[PW91] orthorhombic Cu₂NiO₄ (Imma), -1% biaxial strain parallel to (001): atomic volume = 10.1 A^3/atom
[DFT (PBEsol)] ZrNb5CN5 (P3m1), +1% uniaxial strain along [11-20]: DOS within ~0.4 eV of EF = 0.291 states/eV per atom, energy relative to the unstrained structure = 1.477 meV atom⁻¹, uniaxial normal stress (compression negative) = 4.777 GPa
[DFT (PBE)] SrCo3Ni6As5 (P63/mmc): theoretical band gap on the k-point mesh, which may exceed the true gap (0 if below 0.1 eV) = 0.00 eV
[DFT (PBE)] trigonal Ba₂HfZrTe₆ (P3̄m1), under 1 GPa: atomic volume = 34.0 A^3/atom